First-principles data

formula  space group  case  method  volume [Å3/atom]
monoclinic SnSi₃C₂Ge₂  Cm, no. 8  -0.5% biaxial strain in the (001) plane  PBE  17